Computed values

[BLYP] cubic TiN in Fm-3m, cubic, using the ZrN cell parameters: D(E) averaged from about 0.2 eV below to about 0.2 eV above EF = 0.671 states/eV per atom, average Fermi velocity = 4.830 10⁵ m/s
[r2SCAN+rVV10] rhombohedral CoRu in R-3m, rhombohedral (remark: not the ground state): D(E) averaged from about 0.2 eV below to about 0.2 eV above EF = 1.249 states/eV per atom, average Fermi velocity = 4.095 10⁵ m/s, spin polarisation in the vicinity of the Fermi level = -9.48 %, largest single-site spin moment (m_max) = 1.848 μB
[DFT (LDA)] trigonal Ge2SbGaTe5 in P3m1, trigonal, (0001)-plane biaxial strain: +3%, cell clamped out of plane (remark: doubtful): D(E) averaged from about 0.2 eV below to about 0.2 eV above EF = 0.259 states/eV per atom
[PW91] CaF2-type NiSi2, -1% equibiaxial strain in (111): D(E) averaged from about 0.2 eV below to about 0.2 eV above EF = 0.300 states/eV per atom, average Fermi velocity = 6.646 10⁵ m/s
[DFT (LDA)] cubic CsTiF3 in Pm-3m, cubic: D(E) averaged from about 0.2 eV below to about 0.2 eV above EF = 0.627 states/eV per atom, spin polarisation in the vicinity of the Fermi level = 99.98 %, largest single-site spin moment (m_max) = 1.440 μB
[DFT (LDA)] tetragonal CrB, [110]–[001] shear strain: +6.75%: D(E) averaged from about 0.2 eV below to about 0.2 eV above EF = 0.558 states/eV per atom
[DFT-PBEsol] tetragonal SrPbRu2O6 in I-42m, tetragonal, +1% equibiaxial strain in (110): D(E) averaged from about 0.2 eV below to about 0.2 eV above EF = 0.535 states/eV per atom, spin polarisation in the vicinity of the Fermi level = -23.82 %, largest single-site spin moment (m_max) = 0.833 μB, strain energy = 2.364 meV atom⁻¹, ⟨σ∥⟩ (tension positive) = 3.262 GPa
[LDA (VWN)] tetragonal CuO in P4_2/mmc, tetragonal: D(E) averaged from about 0.2 eV below to about 0.2 eV above EF = 0.564 states/eV per atom, average Fermi velocity = 2.930 10⁵ m/s
[DFT-PBEsol] orthorhombic NiSi in Pmmn, orthorhombic, uniaxial strain ∥ [010]: +2.4%: D(E) averaged from about 0.2 eV below to about 0.2 eV above EF = 0.272 states/eV per atom, average Fermi velocity = 5.658 10⁵ m/s, strain energy = 1.581 meV atom⁻¹, uniaxial stress (+ tensile, − compressive) = 1.940 GPa
[DFT-PBE] Hf2ZrWN4 in Cmmm: D(E) averaged from about 0.2 eV below to about 0.2 eV above EF = 0.335 states/eV per atom
[DFT-PBEsol] VNbCN in P3m1: D(E) averaged from about 0.2 eV below to about 0.2 eV above EF = 0.519 states/eV per atom, average Fermi velocity = 3.624 10⁵ m/s
[DFT-r2SCAN] B2 WMo in Pm-3m, cubic, +0.75% equibiaxial strain in (001): D(E) averaged from about 0.2 eV below to about 0.2 eV above EF = 0.474 states/eV per atom, strain energy = 3.120 meV atom⁻¹, ⟨σ∥⟩ (tension positive) = 4.298 GPa
[DFT-r2SCAN] Ta2Ag in Cmmm, on the lattice of Mo2Ag: D(E) averaged from about 0.2 eV below to about 0.2 eV above EF = 0.707 states/eV per atom
[DFT-PBE] rock-salt InN in Fm-3m: D(E) averaged from about 0.2 eV below to about 0.2 eV above EF = 0.014 states/eV per atom
[SCAN] rhombohedral RuIrSi4 in R-3m, rhombohedral: D(E) averaged from about 0.2 eV below to about 0.2 eV above EF = 0.376 states/eV per atom
[WC] tetragonal Pb2ZrTaO6 in P4/mmm, tetragonal, -0.75% equibiaxial strain in (001): D(E) averaged from about 0.2 eV below to about 0.2 eV above EF = 0.425 states/eV per atom, strain energy = 1.963 meV atom⁻¹, ⟨σ∥⟩ (tension positive) = -2.989 GPa
[DFT-PBEsol] orthorhombic TiTaNbN3 in Imm2, orthorhombic: D(E) averaged from about 0.2 eV below to about 0.2 eV above EF = 0.403 states/eV per atom
[DFT-PBE] kesterite Cu2NiSnS4: D(E) averaged from about 0.2 eV below to about 0.2 eV above EF = 0.631 states/eV per atom, spin polarisation in the vicinity of the Fermi level = -27.87 %, largest single-site spin moment (m_max) = 0.580 μB
[DFT (LDA)] B2 NiAl in Pm-3m, cubic, P = 4.5 GPa: D(E) averaged from about 0.2 eV below to about 0.2 eV above EF = 0.388 states/eV per atom, average Fermi velocity = 7.324 10⁵ m/s
[DFT (LDA)] Os2CdZn4Ga in R-3m, at 4 GPa: D(E) averaged from about 0.2 eV below to about 0.2 eV above EF = 0.347 states/eV per atom
[DFT (LDA)] epsilon-Ti2N, uniaxial strain ∥ [100]: -1.5%: D(E) averaged from about 0.2 eV below to about 0.2 eV above EF = 0.469 states/eV per atom, strain energy = 1.823 meV atom⁻¹, uniaxial stress (+ tensile, − compressive) = -3.183 GPa
[DFT-PBE] hexagonal InPbSi in P6_3/mmc, hexagonal, P = 0.5 GPa: D(E) averaged from about 0.2 eV below to about 0.2 eV above EF = 0.456 states/eV per atom
[DFT-PBEsol] orthorhombic Ti2NbMo3 in Cmmm, orthorhombic, -1.2% equibiaxial strain in (001): D(E) averaged from about 0.2 eV below to about 0.2 eV above EF = 1.115 states/eV per atom, strain energy = 4.400 meV atom⁻¹, ⟨σ∥⟩ (tension positive) = -3.436 GPa
[PBE+D3(BJ)] hexagonal WReS4 in P-6m2, hexagonal, P = 2 GPa: D(E) averaged from about 0.2 eV below to about 0.2 eV above EF = 0.535 states/eV per atom
[optB88-vdW] Nb3W4 in Cm (remark: doubtful: the differences between the cells may be largely numerical noise or rounding): D(E) averaged from about 0.2 eV below to about 0.2 eV above EF = 0.525 states/eV per atom
[DFT-PBE] rhombohedral TaMoC2 in R-3m, rhombohedral, P = 3 GPa: D(E) averaged from about 0.2 eV below to about 0.2 eV above EF = 0.443 states/eV per atom, average Fermi velocity = 5.694 10⁵ m/s
[revPBE] cubic SnGe in F-43m, cubic (remark: doubtful): D(E) averaged from about 0.2 eV below to about 0.2 eV above EF = 0.052 states/eV per atom
[PBE+D3(BJ)] trigonal VSnSe4 in P-3m1, trigonal, -3.6% equibiaxial strain in (0001) (remark: doubtful: the average over energy may be far from the value at the Fermi level itself, and can even change the other way): D(E) averaged from about 0.2 eV below to about 0.2 eV above EF = 0.359 states/eV per atom
[DFT-PBEsol] hexagonal Ta6GaSn in P-6m2, hexagonal: D(E) averaged from about 0.2 eV below to about 0.2 eV above EF = 1.196 states/eV per atom
[DFT-PBE] rhombohedral Ti4MoC5 in R-3m, rhombohedral, uniaxial strain ∥ [0001]: +1%: D(E) averaged from about 0.2 eV below to about 0.2 eV above EF = 0.246 states/eV per atom, strain energy = 1.309 meV atom⁻¹, uniaxial stress (+ tensile, − compressive) = 4.379 GPa
[rSCAN] body-centered cubic V: D(E) averaged from about 0.2 eV below to about 0.2 eV above EF = 1.681 states/eV per atom, average Fermi velocity = 4.101 10⁵ m/s
[DFT (LDA)] trigonal Ge2VSbTe5 in P3m1, trigonal, -0.8% equibiaxial strain in (0001): D(E) averaged from about 0.2 eV below to about 0.2 eV above EF = 0.457 states/eV per atom, spin polarisation in the vicinity of the Fermi level = 91.75 %, largest single-site spin moment (m_max) = 1.956 μB